* gas-phase reaction YCl3(PH3) → YCl3 + PH3: PBE0-D3(BJ) Y-P distance to the leaving ligand in the reactant 2.903 Å, total Wiberg-Mayer bond order to the leaving ligand 0.47, relaxed force constant of the bond that breaks 54 N/m, Bader charge on the leaving ligand in the reactant 0.10 e, electronic dissociation energy to unrelaxed fragments 98 kJ/mol